Simulation summary

Crystal	Symmetry	Theory	Calculated least direct gap [eV]
triclinic InHf$_{2}$NbO$_{8}$	No. 1	hybrid DFT (HSE06)	4.86
monoclinic Pb$_{2}$Be(BO$_{3}$)$_{2}$	No. 5	r2SCAN+rVV10	3.61
rhombohedral Na$_{3}$Cd$_{2}$Cl$_{7}$	No. 166	hybrid DFT (HSE06)	4.35
tetragonal pentalithium aluminate (Li$_{5}$AlO$_{4}$)	No. 115	DFT (PBEsol)	5.03
monoclinic Pb$_{3}$(CO$_{3}$)$_{2}$F$_{2}$	No. 12	hybrid DFT (HSE06)	4.97
Cs2U3Si2O13	R-3m	r2SCAN+U	1.85
V3Al	Fm-3m	DFT (r2SCAN)	0.40
tetragonal BaAl$_{2}$Se$_{4}$	No. 97	hybrid DFT (HSE06)	4.18